Computed values

| Compound | Theory | Result |
|---|---|---|
| TiC on 1.8 nm HfO2 and 0.74 nm SiO2, oxygen plane with 1 N | drift-diffusion with the PBEsol barrier (HSE06 oxide band edges) | threshold gate voltage -0.365 V; channel charge density 16.9 10¹²/cm² |
| ZrN-gated HfO₂/SiO₂ stack (t_HfO₂ = 1.8 nm, t_SiO₂ = 0.7 nm, Al ×1 and Zr ×2 in cap plane, V_O ×3 in O plane, vacancy ×4 in contact plane) | VASP (PBE) | threshold gate voltage 0.268 V; log₁₀ of the leakage current density through the gate stack -3.75 A/cm²; channel charge density 6.54 10¹²/cm²; effective work function (EWF) 4.47 eV |
| WC–HfO₂–SiO₂ heterostructure with 2.8 nm of HfO₂, 0.4 nm of SiO₂, an oxygen plane hosting 1 N and a contact plane hosting 3 Pt | Our DFT code (LDA) | threshold gate voltage 0.623 V; log₁₀ of the leakage current density through the gate stack -8.82 A/cm²; channel charge density 1.21 10¹²/cm²; effective work function (EWF) 4.83 eV; work of separation (WoS) 4.27 J/m² |
| HfN on 2.4 nm HfO2 and 0.5 nm SiO2, oxygen plane with 2 N | Our DFT code (r2SCAN) | threshold gate voltage -0.188 V; log₁₀ of the leakage current density through the gate stack -3.15 A/cm²; channel charge density 15.4 10¹²/cm²; effective work function (EWF) 4.01 eV |
| gate stack of TiN, 2.6 nm of HfO₂ and 0.4 nm of interfacial SiO₂ with 1 yttrium atom(s) incorporated in the cap plane and 2 nitrogen atom(s) in the oxygen plane | drift-diffusion with the PBEsol/HSE06 barrier | threshold gate voltage 0.171 V |
| MoC/2.8 nm HfO₂/0.7 nm SiO₂ gate stack (cap plane: 1 Al, O-plane vacancies: 3, contact-plane vacancies: 4) | VASP (PBE) | threshold gate voltage 0.667 V; log₁₀ of the leakage current density through the gate stack -11.1 A/cm²; channel charge density 0.467 10¹²/cm²; effective work function (EWF) 4.89 eV |
| gate stack of TaC, 1.8 nm of HfO₂ and 0.7 nm of interfacial SiO₂ with 1 titanium atom(s) incorporated in the cap plane and 3 nitrogen atom(s) in the oxygen plane | VASP (PBE) | threshold gate voltage 0.439 V; log₁₀ of the leakage current density through the gate stack -4.58 A/cm²; effective work function (EWF) 4.64 eV |